Simulation summary

[TM] Mn28Co in I-43m (remark: doubtful): electronic DOS in a window of about ±0.4 eV centered on the Fermi energy = 1.067 states/eV per atom, spin polarization ratio near the Fermi energy = 11.01 %, largest atomic spin magnetic moment = 3.422 μ_B
[DFT (r2SCAN)] 4Hb-TaSe2 in P63/mmc: electronic DOS in a window of about ±0.4 eV centered on the Fermi energy = 0.527 states/eV per atom
[DFT (r2SCAN)] tetragonal MgCaBa in I4mm, No. 107, neutral point defect Vac_Ba, simulation box of 27 atoms: electronic DOS in a window of about ±0.4 eV centered on the Fermi energy = 1.037 states/eV per atom
[DFT (LDA)] Ag5Al in Pmmn: electronic DOS in a window of about ±0.4 eV centered on the Fermi energy = 0.289 states/eV per atom
[hybrid DFT (HSE06)] hexagonal CrTi in P6_3/mmc, No. 194, vanadium substituting for chromium, 1/18 substitution (remark: doubtful: the cells may differ in a second way, such as a distortion that only some of them made, so their differences needn't come from the stated change): electronic DOS in a window of about ±0.4 eV centered on the Fermi energy = 0.834 states/eV per atom
[MS-PBEl] tetragonal Cd4Pt2Sr in P4_2/mnm, No. 136: electronic DOS in a window of about ±0.4 eV centered on the Fermi energy = 0.357 states/eV per atom
[HISS] NbRhAs2 in Pnma: electronic DOS in a window of about ±0.4 eV centered on the Fermi energy = 0.337 states/eV per atom
[DFT (PBEsol)] Ca3Pt3Cu in Cmcm: electronic DOS in a window of about ±0.4 eV centered on the Fermi energy = 0.413 states/eV per atom
[HISS] tetragonal MoTaN in P4/nmm, No. 129, point defect Na_Ta, 1/8 substitution: electronic DOS in a window of about ±0.4 eV centered on the Fermi energy = 0.196 states/eV per atom
[hybrid DFT (HSE06)] tetragonal AlCr in P4/nmm, No. 129: electronic DOS in a window of about ±0.4 eV centered on the Fermi energy = 0.317 states/eV per atom
[hybrid DFT (HSE06)] cubic Laves phase Rh2Pu, point defect Pd_Rh, 1/16 substitution (remark: doubtful: the cells may be in different spin or electronic states, so their differences needn't come from the stated change): electronic DOS in a window of about ±0.4 eV centered on the Fermi energy = 0.461 states/eV per atom, spin polarization ratio near the Fermi energy = 23.94 %, cell spin magnetic moment = 40.07 μ_B, largest atomic spin magnetic moment = 4.879 μ_B
[WC] tetragonal AlIn2Zr3 in P4/mmm, No. 123: electronic DOS in a window of about ±0.4 eV centered on the Fermi energy = 0.724 states/eV per atom
[r2SCAN+SOC] monoclinic Y4CSeS2 in P2/m, No. 10, point defect P_Se, 25% P doping: electronic DOS in a window of about ±0.4 eV centered on the Fermi energy = 0.266 states/eV per atom
[hybrid DFT (HSE06)] NiAs-type CuSn in P6_3/mmc, No. 194, point defect As_Cu, 1/16 substitution: electronic DOS in a window of about ±0.4 eV centered on the Fermi energy = 0.308 states/eV per atom
[DFT (PBEsol)] rhombohedral Sc7Y7Te2Se12 in R3, No. 146, far configuration: electronic DOS in a window of about ±0.4 eV centered on the Fermi energy = 0.561 states/eV per atom
[hybrid DFT (HSE06)] tetragonal InPt6Nb in P4/mmm, No. 123: electronic DOS in a window of about ±0.4 eV centered on the Fermi energy = 0.201 states/eV per atom
[optB88-vdW] TaIr in Pmma, Nb substituting for Ta (site 2 of 2), 8.33% Nb: electronic DOS in a window of about ±0.4 eV centered on the Fermi energy = 0.777 states/eV per atom
[HSE06+D3(BJ)] TaWSSe3 in Cm, Br substituting for Se (site 1 of 6), 1 in 12: electronic DOS in a window of about ±0.4 eV centered on the Fermi energy = 0.172 states/eV per atom
[hybrid DFT (HSE06)] trigonal CrMo3Ta2C6 in P3m1, No. 156, neutral point defect Vac_Mo (site 2 of 3), simulation box of 48 atoms: electronic DOS in a window of about ±0.4 eV centered on the Fermi energy = 0.340 states/eV per atom
[MS0] orthorhombic Sn4InCu3Sr2 in C222, No. 21, point defect La_Sr, 1/6 substitution: electronic DOS in a window of about ±0.4 eV centered on the Fermi energy = 0.302 states/eV per atom
[DFT (LDA)] trigonal PtCo2 in P-3m1, No. 164, point defect Cu_Pt, 25% Cu doping: electronic DOS in a window of about ±0.4 eV centered on the Fermi energy = 1.032 states/eV per atom, spin polarization ratio near the Fermi energy = -50.49 %, cell spin magnetic moment = 13.82 μ_B, largest atomic spin magnetic moment = 1.702 μ_B
[vdW-DF2] hexagonal PtIrMg4Si2 in P-6m2, No. 187: electronic DOS in a window of about ±0.4 eV centered on the Fermi energy = 0.179 states/eV per atom
[DFT (r2SCAN)] trigonal VZr6Sb2 in P31m, No. 157, neutral point defect H_i, simulation box of 27 atoms: electronic DOS in a window of about ±0.4 eV centered on the Fermi energy = 0.794 states/eV per atom
[MS-PBEl] ZrInSb2 in Amm2, neutral H interstitial, 24-atom cell: electronic DOS in a window of about ±0.4 eV centered on the Fermi energy = 0.344 states/eV per atom
[DFT (PBEsol)] MoRh2Zn in P4/mmm, neutral Zn-on-Mo antisite, 32-atom cell: electronic DOS in a window of about ±0.4 eV centered on the Fermi energy = 0.577 states/eV per atom
[DFT (PBEsol)] monoclinic Pt5Pd3Mo4 in C2, No. 5: electronic DOS in a window of about ±0.4 eV centered on the Fermi energy = 0.619 states/eV per atom, energy of mixing ΔE_mix (reference states: MoPt2 and MoPd2, both in space group Immm) = -14.89 meV/atom
[DFT (LDA)] orthorhombic NiZr6Si5 in Amm2, No. 38, intermediate defect pair: electronic DOS in a window of about ±0.4 eV centered on the Fermi energy = 0.587 states/eV per atom
[HSE12s] tetragonal MnCuYGe2 in I-4m2, No. 119: electronic DOS in a window of about ±0.4 eV centered on the Fermi energy = 0.281 states/eV per atom, spin polarization ratio near the Fermi energy = -38.98 %, largest atomic spin magnetic moment = 4.206 μ_B
[DFT (PBEsol)] orthorhombic In3AsS2 in Immm, No. 71, neutral point defect Vac_As, simulation box of 30 atoms: electronic DOS in a window of about ±0.4 eV centered on the Fermi energy = 0.271 states/eV per atom
[rev-vdW-DF2] rhombohedral PtTe in R-3m, No. 166, point defect Ge_Te, 1/14 substitution: electronic DOS in a window of about ±0.4 eV centered on the Fermi energy = 0.448 states/eV per atom
[optB88-vdW] titanium aluminum carbide 312 MAX phase, point defect B_C, 1/16 substitution: electronic DOS in a window of about ±0.4 eV centered on the Fermi energy = 0.347 states/eV per atom
[DFT (r2SCAN)] rhombohedral Al8C3N4 in R-3m, No. 166, point defect In_Al (next to 1 N), 1/24 substitution: electronic DOS in a window of about ±0.4 eV centered on the Fermi energy = 0.089 states/eV per atom